Within HSE06, garnet-type Ca3In2Ge3O12 is found to have a calculated energy band gap of 4.62 eV. Pd2CuSn [Pmma] was studied in r2SCAN, where its net magnetization equals 0.00 Bohr magnetons per atom. Within r2SCAN, Sr3AlAs3 [Cmce] is found to have a bulk modulus B0 of 46 GPa. Sc3Pt7Si4 [C2/m] was studied in r2SCAN, where its ΔHf equals -1.12 eV atom⁻¹.